Calculated properties

1. AgBSe2 (C2/m): r²SCAN+rVV10 volume 24.1 Å³ per atom
2. Ti3TaMn4 (No. 47): r2SCAN magnetic moment 0.31 μB/atom
3. SrNbVO6 (No. 143): r2SCAN Nb quadrupolar coupling magnitude 60.9 MHz, highest Nb NQR frequency 10.2 MHz, electric field gradient Vzz at V 2.14 ×10²¹ V/m², vanadium electric field gradient (EFG) asymmetry parameter 0.00, V quadrupolar coupling magnitude 2.69 MHz, highest V NQR frequency 0.576 MHz
4. SrPd4Bi12 (No. 204): r²SCAN+rVV10 reflection dip wavelength λ_dip 390 nm, reflectance at the dip minimum 55 %
5. LaPdIrO6 (No. 163): r2SCAN antiferromagnetic-to-paramagnetic transition temperature 48 K, mean-field critical temperature 62 K, θCW 28 K, magnon band width 22 meV, maximum magnon velocity v_max 5.5 km/s, spin-wave velocity along the slowest direction 3.4 km/s
6. CoTiF6 (R-3): r²SCAN+U E(VB) − E(VB−1) in the spin channel of the valence-band maximum 0.00 eV
7. LaW4O12 (Im-3m): r²SCAN+U magnetization 0.032 T, P(EF) 9 %
8. NaAs (No. 14): r²SCAN with spin–orbit coupling valence-band spin-splitting energy 0.00 meV, VB spin-splitting coefficient α 0.00 eV Å, SOC-induced conduction-band spin splitting 0.00 meV, conduction-band spin-splitting constant α 0.00 eV Å